Compound, Symmetry, Case, Functional, Remark, Result
Pd₆Ag₂B(111) surface, "Fm-3m, no. 225", 13.9 Å film, HSE06, -, computed E_gap 0.0 eV
Sc₂CoNiGa₁₀, "P4/mmm, no. 123", "neutral interstitial C atom, 28-atom cell", r2SCAN, -, maximum change in position of a host atom 0.114 angstrom
BaB₆, "Pm-3m, no. 221", -, r2SCAN, doubtful: the gap is so narrow that the bands may be crossed or inverted, computed minimum direct band gap 0.020 eV
Y₆SiC₂I₆, "C2/m, no. 12", -, SevenNet-l3i5 (machine-learned potential), doubtful: it includes the strain energy of another functional's geometry, "E_mix (ref. Y₂CI₂ and Y₂SiI₂, both R-3m) 25.16 meV/atom"